Computed values

crystal & symmetry & system & functional & remark & result \\
\hline
initially unpassivated ZrN(100) with hydrogen adsorbed to an areal density of 14.3 atoms/nm² & - & 0.84 nm² cell & r²SCAN+rVV10 & a rebuilt layer, which a real surface needn't reach; from a provisional projection & average Zr-N back-bond ICOHP before surface modification (bonds that stay intact, surface Zr that receives 2 added H) -3.71 eV; ICOHP_avg,after of retained Zr–N back bonds for surface Zr coordinated by 2 added H -3.57 eV \\
gaseous dmbd & - & name: 2,3-dimethyl-1,3-butadiene & G0W0@ωB97X-D3(BJ)//ωB97X-D3(BJ) & - & binding energy of occupied level 7, counted from the highest, with levels of like energy grouped 14.3 eV; binding energy of occupied level 8, counted from the highest, with levels of like energy grouped 14.8 eV; binding energy of occupied level 9, counted from the highest, with levels of like energy grouped 15.4 eV; binding energy of occupied level 10, counted from the highest, with levels of like energy grouped 16.4 eV; binding energy of occupied level 11, counted from the highest, with levels of like energy grouped 16.9 eV; binding energy of occupied level 12, counted from the highest, with levels of like energy grouped 19.4 eV \\
hydroxylated m-HfO$_2$(001) slab with 7.6 bridge-bonded OH per nm² of surface & - & C atom (in C5H5Mg; bonded to H, 2 C and Mg; one of 5 alike) of the adsorbed product of the step O-H* + MgCp2 → O-Mg(C5H5)* + CpH, coverage 0.95 per nm² & r²SCAN ΔSCF on r²SCAN+rVV10 geometries & its lab check passed, but had no case like this; the product may have lower forms & C 1s binding energy (referenced to the vacuum level of the adsorbate-free surface, calibrated to one measured line) 288.83 eV \\
clean Mo(100) surface after addition of 5.1 Cl/nm² & - & recoil ejection of Cl from the surface, kick along the outward normal to the Cl atom, which has 2 Cl-Mo bonds to the surface and is outermost, 0.79 nm² cell at 0 K, one trajectory after a recoil of 4.962 eV & r²SCAN molecular dynamics & - & net upward shift of the chlorine atom 10.16 fs into the trajectory 0.51 Å; net upward shift of the chlorine atom 22.25 fs into the trajectory 1.04 Å; net upward shift of the chlorine atom 36.76 fs into the trajectory 1.58 Å; net upward shift of the chlorine atom 51.25 fs into the trajectory 2.02 Å; net upward shift of the chlorine atom 71.91 fs into the trajectory 2.55 Å \\
gas-phase dissociative ionization e⁻ + Te(OH)(OtBu) → Te(OtBu) + OH⁺ + 2 e⁻ & - & - & CCSD(T)//ωB97X-D3(BJ) & not checked against measurements & thermochemical threshold E$_{th}$(0 K) 15.84 eV \\
6-layer WSe$_2$ multilayer stacked AbA BcB CaC AbA BcB AbA from the bottom up & - & sites lettered from the bottom, anions in capitals & rev-vdW-DF2 & not checked against measurements & lattice constant (fixed at the monolayer value) 3.299 Å; potential step (top vacuum minus bottom vacuum) -160.0 mV; out-of-plane dipole moment per unit area P_2D (positive upward) -1.417 pC/m \\
HfF$_4$(-111) & - & reaction Hf* + 4 F* + 3 Sn(acac)2(g) → Hf vacancy + HfF(acac)3(g) + 3 SnF(acac)(g) at a top Hf atom (originally bonded to 6 F), 1.78 nm² cell & HSE06-D3(BJ)//r²SCAN+rVV10 & r2SCAN+rVV10 missed its lab check on which materials etch & total reaction energy per atom removed 1.87 eV \\
C & Fd-3m & O on C's site, net spin 1 μB at charge -1 and 0 μB at charge -2 & HISS + one-dimensional multiphonon theory with HSE06 coupling & such values missed their lab check badly, and real capture can be far faster & σ$_n$ (direct multiphonon, 300 K, q = -1) 6.4e-19 cm² \\
Sn-O bond-breaking step in wet etching of SnO (modeled by the Sn(OH)-OSnOH cluster) by liquid water & - & 3 further explicit waters, in pure water, hydrolysis & LC-ωPBE-D3(BJ)/SMD//B3LYP-D4 & this method missed its lab check; includes the metal's uptake of water; the metal may hold too few waters; forms with a further bridge, which can be much lower, were left out & Gibbs free energy of the reactant complex relative to the separated reactants at 25 °C -78.3 kJ/mol; Gibbs energy ΔG of the post-reactive complex relative to the reactants at infinite separation (25 °C) -65.1 kJ/mol \\
adsorbed Cl monomer on clean θ-TaN(0001) (Ta-terminated) & - & - & transition-state theory on r²SCAN+rVV10 with rev-vdW-DF2's prefactor & this method missed its lab check on barriers; the program warned about an electronic state; the slab's magnetism may be an artefact & hopping rate per path in the easiest direction at 25 °C 16000 s⁻¹; hopping rate per path in the easiest direction at 100 °C 790000 s⁻¹; hopping rate per path in the easiest direction at 250 °C 6.7e+07 s⁻¹; hopping rate per path in the easiest direction at 400 °C 8e+08 s⁻¹ \\
the aqueous cleavage of the Si-P bond of SiH2(OH)-PH2 (a cluster model of phosphorus-doped silicon) by acid hydrolysis with H3O⁺ & - & 3 further explicit waters, etchant at 1 mol/L, direct path with no adduct & PBE0-D3(BJ)/SMD//B3LYP-D4 & this method missed its lab check; probably too high, as the hydronium must stay beside the bond & activation free energy at 25 °C (largest rise from the reactants or any earlier minimum) 65.4 kJ/mol; log10 of the pseudo-first-order Eyring rate constant per bond in s⁻¹ at 25 °C and 1 mol/L etchant 1.3 \\
an antiparallel bilayer of HfS2 sliding from AbC AcB to AbC BaC stacking & - & under a vertical pressure of 8 GPa, sites lettered from the bottom, anions in capitals & optB86b-vdW & not checked against measurements & τ$_{max}$ for interlayer sliding 1148 MPa \\
substrate-free ZrO$_2$ film 6 cation layers thick, cut parallel to the (-111) plane of the monoclinic P21/c crystal & - & with 2 H2O taken up on each face, doped with 1 Ge for Zr per 44 Å² cell, dopants in the middle layers & r²SCAN on r²SCAN+rVV10 geometries & not checked against measurements; sensitive to the arrangement of H & absolute change on doping in the vacuum-level difference between the two faces 0.00 eV \\
chlorine-passivated Si$_{0.5}$Ge$_{0.5}$(100)-2×1 surface (one Cl on each dimer atom) & - & C atom (in C2H5Zn; bonded to 3 H and C) of reacted ZnEt2 (split into C2H5ClZn (with Cl from the slab, on Cl) and C2H5 (on Ge)), coverage 0.82 per nm² & r²SCAN on r²SCAN+rVV10 geometries & one random arrangement of the alloy; other products may be lower & Bader charge on C in the ground state 0.01 e; Bader charge of C with the core hole (hole charge included) -1.11 e; adsorbate's uptake of Bader electrons in response to core ionisation (overstates the charge transfer) 0.15 \\
RhH(PF$_3$)$_4$ adsorbed on Rh(111) already carrying 7.6 O adatoms per square nanometre & - & 1.57 nm² cell & optB88-vdW//rev-vdW-DF2 & the same calculation in rev-vdW-DF2 missed its lab check on clean surfaces; an adsorbed state may be short-lived; it may split as it lands; the layer has a lower arrangement that the search missed; the search may have missed a lower arrangement of the layer; it binds differently on the clean surface & adsorption energy penalty vs. the clean surface (positive = weaker binding) 0.39 eV \\
bare Ir(111) & - & N atom (in C2H6N; bonded to 2 C, and to Ir of the surface) of the adsorbed product of the step Ti(NMe2)3* → Ti(NMe2)2* + NMe2* (earlier: Ti(NMe2)4 dissociates at its bond to NMe2), coverage 0.98 per nm² & PBEsol ΔSCF on r²SCAN+rVV10 geometries & not checked against measurements; the product may have lower forms & N 1s binding energy shift with respect to N bound to 2 C and one Ti in gas-phase TDMAT (work function of the adsorbate-free surface added) 0.28 eV \\
gallium(III) nitride (GaN) & - & Be-for-Ga substitution adjacent to a P-for-N substitution, charge +1, C1 symmetry, local vibrational mode: the 7th highest of 8, in a phonon gap & r²SCAN & - & mode kinetic energy fraction on the defect Be 0.29; fractional contribution to the mode's kinetic energy from the larger contributor of 2 nitrogen atoms 1.68 Å from the defect's beryllium 0.22; modal KE fraction (N neighbour, 1.73 Å from defect Be) 0.18; fractional contribution to the mode's kinetic energy from the smaller contributor of 2 nitrogen atoms 1.68 Å from the defect's beryllium 0.04; fraction of the mode's kinetic energy on a P atom 2.14 Å from the defect's Be atom 0.04; angle of the mode eigenvector to the crystallographic c axis at the defect's beryllium atom 43 degrees \\
AlN(10-10) slab whose top Al atoms each carry one OH and whose top N atoms each carry one H & - & reaction O-H* + TiCl4 → O-TiCl3* + HCl (first ligand exchange), 0.93 nm² cell & HSE06-D3(BJ)//r²SCAN+rVV10 & - & calculated pre-reaction bandgap of the thin slab with surface states included 5.85 eV; ε$_{HOMO}$ of the starting slab relative to the vacuum level -7.55 eV; E$_{LUMO}$ − E$_{vac}$ of the slab before reaction -1.69 eV \\
α-cristobalite SiO$_2$(101) with 2.4 trimethylsilyl-capped oxygen atoms and 2.4 OH groups per nm² & - & band of the rock of CH3 bonded to Si (mixed with the antisymmetric Si-C stretch of CH3 bonded to Si; the 3rd highest in wavenumber of 3 such; 2 modes per cell) at the reacting site after the step O-H* + SiMe3(NMe2) → O-SiMe3* + HNMe2, 1.6 nm² cell & r²SCAN+rVV10 & such values missed their lab check in r2SCAN+rVV10; one of several forms of this termination; the product may have lower forms; less sure, as it couples to atoms that were held & ω$_{harm}$ (intensity-weighted mean) 677 cm⁻¹; ω$_{harm}$ (D in place of H) 519 cm⁻¹ \\
Si(100)-(2×1):H (one H per dimer atom) & - & reaction Si-H* + ZrI4 → Si-ZrI3* + HI (ligand exchange on a hydrogen-ended surface), 1.18 nm² cell & r²SCAN+rVV10 & its k-points omit Γ, so the gap may be too wide & ε$_{HOMO}$ of the starting slab relative to the vacuum level -5.26 eV; E$_{LUMO}$ − E$_{vac}$ of the slab before reaction -3.56 eV; position of the slab's highest filled level on the vacuum scale following the reaction and release of any volatile product -5.49 eV \\
IrAl & Pm-3m & Re migration by the vacancy mechanism, on Al's site, paired with a vacancy of Al & optB86b-vdW on r²SCAN geometries & not checked against measurements; an upper bound; activation energies built on it missed their lab check & migration energy for three-dimensional diffusion 2.42 eV; maximum saddle-point energy of the dopant-moving jumps, with the lowest dopant–vacancy pair as zero 1.77 eV \\
alpha-aluminium oxide & R-3c, No. 167 & vanadium-for-Al substitution, net spin 0 μB at charge +2 and 1 μB at charge +1 & r²SCAN & such barriers missed their lab check, and real ones can be far lower & classical thermal barrier for hole capture from the 1D configuration-coordinate model, starting charge state +1 0.00 eV; Marcus hole-capture barrier, q = +1 0.00 eV \\
Si(001)/SiO$_2$/ZrO$_2$ stack & - & Si dangling bond (backed by three Si) (charge 0; spin moment 1 μB; 0.7 Å into the Si from the Si/SiO2 interface at the channel's lower face; nearest its centre are Si at 0.0 Å, Si at 2.3 Å and Si at 2.3 Å) in a stack & PBEsol on HSE06 geometries & atoms' shifts narrowly missed their lab check; one small model of the interface & defect-induced initial-state Si 2p core-level shift for one atom 0.0 Å from the defect center 0.26 eV; mean initial-state Si 2p core-electron binding energy shift (ΔCEBE) induced by the defect on 2 atoms lying 2.3 Å from its centre 0.08 eV; defect-induced initial-state Si 2p core-level shift for one atom 2.4 Å from the defect center -0.03 eV; mean initial-state Si 2p core-electron binding energy shift (ΔCEBE) induced by the defect on 2 atoms lying 3.4 Å from its centre 0.04 eV; defect-induced initial-state O 1s core-level shift for one atom 3.5 Å from the defect center -0.03 eV; mean initial-state O 1s core-electron binding energy shift (ΔCEBE) induced by the defect on 2 atoms lying 3.6 Å from its centre -0.04 eV \\
tetragonal (P42/nmc) ZrO2 with Ge on 3.12% of the cation sites and Sn on 3.12% of the cation sites & - & stress-free, one quasi-random Zr30GeSnO64 cell & r²SCAN & not checked against measurements & one third of the trace of the optical dielectric tensor 5.02 \\
m-zirconium oxide & - & Ga-for-Zr substitution adjacent to a Nb-for-Zr substitution, charge +1, spin 1/2, about C1 symmetry, nucleus: Nb with 7 O at 1.93 to 2.31 Å, part of the defect, 4.1 Å from the atom with the most spin & HSE & not checked against measurements; a lower, rearranged state exists & nuclear quadrupole coupling constant for niobium-93 -88.4 MHz; η 0.66 \\
layered hexagonal (held flat) GaN with Zn on 8.33% of the cation sites and Zr on 8.33% of the cation sites & - & clamped to the wurtzite phase's (0001) plane at -2% biaxial strain, one quasi-random Ga40Zn4Zr4N48 cell & r²SCAN+rVV10 & - & volume per cation site 22.68 Å³; unit-cell c/a ratio 1.661; mean biaxial stress (tension positive) -27.4 GPa \\
c-boron nitride & - & Mg-for-B substitution adjacent to an interstitial H atom, charge 0, nearly C3v symmetry, local vibrational mode: the only one, mainly a stretch of N-H & PBEsol at r²SCAN's lattice & - & ν$_{harm}$ 3364 cm⁻¹ \\
zinc(II) oxide (ZnO) & - & N-for-O substitution adjacent to a Na-for-Zn substitution, charge -1, spin 1/2, about C3v symmetry, nucleus: O with 4 Zn at 1.96 to 2.01 Å, 3.01 Å from the atom with the most spin, mean of 3 alike & HSE & - & ¹⁷O hyperfine coupling (A$_{xx}$ + A$_{yy}$ + A$_{zz}$)/3 -12.5 MHz; electron–nuclear dipolar coupling constant T for ¹⁷O (A∥ = A$_{iso}$ + 2T) -4.26 MHz; quadrupolar coupling constant χ of oxygen-17 0.48 MHz; η 0.10; N↑ − N↓ in the atom's Voronoi cell 0.023 electrons; s-projected spin magnetization within the atom's PAW sphere 0.002 electrons \\
amorphous Ga-Zn oxide (Ga:Zn = 2:1) & - & Ga atom (bonded to 4 O; 3.80 Å from the defect) at an O vacancy holding one H (charge +1; as H on metal; the missing O was bonded to 2 Ga and 1 Zn; nearest metals Ga at 1.9 Å, Zn at 2.0 Å, Ga at 2.5 Å, Ga at 2.5 Å and Zn at 3.5 Å) & HSE06 on r²SCAN geometries & such values missed their lab check; a learned potential made the glass; includes a lasting rearrangement of the glass & ⁷¹Ga quadrupolar coupling constant C_Q 20.1 MHz \\
hydrogen-free a-SiOC containing 9 at.% carbon (Si$_{42}$C$_{10}$O$_{64}$ cell) & - & reaction Si-O + H2S → Si-SH + H-O of one molecule with one Si-O bond, at one 1.67 Å bond picked for a low transition state and for a low product, with the attacked Si bonded to 4 O, and the leaving O to 2 Si at an angle of 133° to the bond & rev-vdW-DF2 on r²SCAN+rVV10 geometries & the same calculation in r2SCAN+rVV10 missed its lab check on reaction energies; the glass is a bond-switching model & reaction energy ΔE referenced to the isolated molecule and the bare glass, negative if favorable -0.61 eV \\
bare W(100) & - & one impact of a neutral 25 eV He atom, incident along the normal, on a line that passes 1.81 Å from W at the top and 1.89 Å from W at the top, slab at 0 K & r²SCAN molecular dynamics & the total energy wasn't well conserved; one trajectory, not a mean & KE of reflected He 7.16 eV; final-to-initial energy ratio of scattered He 28.7 % \\
a-Al$_2$O$_3$/β-Ga$_2$O$_3$(-201) & - & O atom (bonded to 2 Al at 1.76 to 1.78 Å and 1 Ga at 2.22 Å; 4.6 Å from the defect's centre; 1.0 Å into the amorphous Al2O3 from the interface) at an O vacancy (charge 0; 0.8 Å into the β-Ga2O3 from the interface) in a stack & PBEsol ΔSCF on HSE06 geometries & atoms' shifts narrowly missed their lab check; one small model of the interface; the glass has partly ordered; includes this model's interface dipole & ΔE$_B$(O 1s) relative to the mean line in defect-free β-Ga$_2$O$_3$ -0.18 eV; initial-state part of the O 1s shift (relative to the mean line inside the β-Ga2O3 without the defect) -0.73 eV; final-state (screening) part of the O 1s shift (relative to the mean line inside the β-Ga2O3 without the defect) 0.55 eV \\